Simulation summary

According to r2SCAN+rVV10 on rev-vdW-DF2 geometries, an ordered monolayer of the thiol C12H10S (R-SH → RS* + ½ H2, R = biphenyl-4-yl) on clean aluminum (111) surface (1-molecule cell, 3.63 molecules/nm²) (remark: not checked against measurements; a thicker slab binds a little more weakly) has a reaction energy per molecule (from the uncoated surface and the gas, negative if favourable) of -1.87 eV.

According to r2SCAN+rVV10 on rev-vdW-DF2 geometries, an ordered monolayer of the carboxylic acid C19H38O2 (R-COOH → RCOO* + H*, R = octadecyl, H* on a surface anion) on pristine m-ZrO2(001) (2-molecule cell, 2.48 molecules/nm²) (remark: not checked against measurements; the surface may rebuild to a lower form; includes a rearrangement of the surface) has a reaction energy per molecule (from the uncoated surface and the gas, negative if favourable) of -4.04 eV.